Simulation summary

| Formula | Symmetry | Theory | Result |
|---|---|---|---|
| CsRaP | No. 62 | r2SCAN+rVV10 | mean atoms-in-molecules (AIM) charge on Cs 0.64 e; mean atoms-in-molecules (AIM) charge on Ra 1.27 e; mean atoms-in-molecules (AIM) charge on P -1.92 e |
| SrPd2Si | No. 63 | DFT-r2SCAN | mean atoms-in-molecules (AIM) charge on Sr 1.39 e; mean atoms-in-molecules (AIM) charge on Pd -0.81 e; mean atoms-in-molecules (AIM) charge on Si 0.23 e |